DFT results

Calculations on H6 Ir1 La1 (R-3m, rhombohedral) (on the lattice of LaCrH6) with PET-OMat-S (machine-learned potential) yield a shear modulus (Hill average) of 36.16 GPa, a Young's modulus (Hill average) of 89.83 GPa, an elastic constant C11 of 124.7 GPa, an elastic constant C12 of 34.57 GPa, an elastic constant C13 of 27.54 GPa and an elastic constant C33 of 98.26 GPa.
With PBEsol, we obtain for CaAg2 (Imma) (-1% biaxial strain in the (001) plane) (remark: doubtful: the k-mesh, or the interpolation on it, may be too coarse) a density of states within about 0.2 eV of the Fermi level of 0.366 states/eV per atom.